Task: estimate the DFT (PBEsol) result for F at the Σ3 (111)[1-10] symmetric tilt grain boundary in bcc Mo (1.45 solute atoms per nm²) (remark: the same calculation in r2SCAN missed its lab check).
Answer: segregation energy at the most stable site, relative to the most stable site in bulk Mo (negative = bound) -2.26 eV